Computed values

Crystal & Symmetry & System & Functional & Remark & Surface energy per unit area [J m-2] \\
\hline
ZnAl₂Se₂S₂ & #74 & (110) surface plane & r2SCAN & - & 0.57 \\
lithium molybdenum sulfide (Li₂Mo₃S₄) & #1 & (100) surface plane & r2SCAN+rVV10 & may be polar & 0.79 \\
Be2SnGeP4 & I-4 & (102) surface & r2SCAN & - & 1.08 \\
B20 RuGe & - & (210) surface plane & r2SCAN & - & 1.87 \\
Mn₁₇Fe₁₂ intermetallic & #217 & (211) surface plane & r2SCAN & - & 1.92 \\
Si2N3H & Cmc21 & (110) surface & r2SCAN & - & 1.82 \\
Ag₂SnSe₂S & #36 & (100) surface plane & r2SCAN & - & 0.14 \\
silver aluminum fluoride (Ag₆AlF₁₂) & #148 & (0001) surface plane & r2SCAN & - & 0.22 \\
manganese cobalt silicide (MnCoSi₂) & #4 & (101) surface plane & r2SCAN & - & 1.77 \\
SrLaNiRuO₆ & #7 & (111) surface plane & r2SCAN & - & 1.39 \\
zirconium titanium oxide (Zr₃TiO) & #221 & (211) surface plane & r2SCAN & - & 1.94 \\
lithium praseodymium antimonide (LiPrSb) & #129 & (112) surface plane & r2SCAN & - & 0.83 \\
Fe6CoGe & R3m & (01-15) surface & r2SCAN & - & 2.24 \\
D019 Fe3Ge & P63/mmc & (10-10) surface & r2SCAN & - & 1.47 \\
Zn₂Si₂As₃P & #5 & (001) surface plane & r2SCAN & - & 0.88 \\
Rb₂Au₅In₃ intermetallic & #72 & (101) surface plane & r2SCAN & - & 0.41 \\
B2 TiZn & Pm-3m & (110) surface & r2SCAN & - & 2.08 \\
Mn2Fe3Cr(PO4)6 & P1 & (10-1) surface & r2SCAN & - & 0.66 \\
lead zirconium oxide (PbZrO₄) & #13 & (100) surface plane & r2SCAN & - & 1.37 \\
scandium molybdenum silicide (ScMoSi) & #62 & (001) surface plane & r2SCAN & - & 2.28 \\
ScIr2B2 & I4/mmm & (114) surface & r2SCAN & - & 2.08 \\
RhZn₇ intermetallic & #225 & (110) surface plane & r2SCAN & - & 1.05 \\
trichlorotriazine & #15 & (100) surface plane & r2SCAN+D4 & - & 0.12 \\
ordered Cd₀.₅Zn₀.₅Te & #115 & (100) surface plane & r2SCAN+rVV10 & - & 0.40 \\
TmNiSn & Pnma & (201) surface, no spin & r2SCAN & - & 1.36 \\
spinel manganese thiochromite & #227 & (110) surface plane & r2SCAN & - & 1.04 \\
cubic perovskite SrNbO₃ & - & (221) surface plane & r2SCAN & - & 1.42 \\
SbAs₃Te₆ & #11 & (10-3) surface plane & r2SCAN+rVV10 & - & 0.21 \\
dysprosium palladium germanide (Dy₂PdGe) & #11 & (012) surface plane & r2SCAN & - & 1.09 \\
stannite-type Cu₂ZnSiTe₄ & - & (102) surface plane & r2SCAN+rVV10 & - & 0.53 \\
rhombohedral bismuth iron oxide & - & (01-12) surface plane & r2SCAN+U & - & 0.72 \\
ReCoBe & Imma & (010) surface & r2SCAN & - & 3.05 \\